Calculated properties

With MACE-MPA-0 (machine-learned potential), we obtain for tetragonal HfAg5 in P4/mmm (+1% biaxial strain in the (001) plane) (remark: without LO-TO splitting) a highest zone-center phonon of 146 cm-1. Calculations on orthorhombic ordered Ba0.5Sr0.5O2 in Cmmm (+1% biaxial strain in the (100) plane) with GGA-PBEsol (remark: without LO-TO splitting) yield a highest zone-center phonon of 923 cm-1. With PET-OMat-S+D3(BJ) (machine-learned potential), we obtain for rhombohedral Sc6InAlN8 in R3m (remark: without LO-TO splitting) a highest zone-center phonon of 666 cm-1. Calculations on CeCuOS in P4/nmm with GGA-PBEsol (remark: without LO-TO splitting) yield a highest zone-center phonon of 472 cm-1. Calculations on monoclinic ordered Si0.4Ge0.6 in C2/m with GGA-PBEsol (remark: without LO-TO splitting) yield a highest zone-center phonon of 476 cm-1. With GGA-PBEsol, we obtain for Sr2In2O5 in I-42m (on the lattice of Ba2In2O5) (remark: without LO-TO splitting) a highest zone-center phonon of 637 cm-1. With GGA-PBEsol, we obtain for trigonal HfTiVN3 in P3m1 (remark: without LO-TO splitting) a highest zone-center phonon of 591 cm-1. Calculations on orthorhombic Cs3Au2Br in Immm with GGA-PBEsol (remark: without LO-TO splitting) yield a highest zone-center phonon of 78 cm-1.